α-cristobalite SiO2(101) with 4.9 single silanols per nm², band of the symmetric C-H stretch of CH2 bonded to C and Zn (one mode per cell) at the reacting site after the step Hf-O-H* + ZnEt2 → Hf-O-ZnEt* + C2H6 (earlier: HfCl4 binds at O-H and loses Cl as HCl, then H2O replaces the grafted group's Cl with OH, releasing HCl (three times)), 1.6 nm² cell / DFT (PBEsol) (remark: another conformer than in r2SCAN+rVV10; the product may have lower forms) / mean bond distance of the stretching bonds 1.105 Å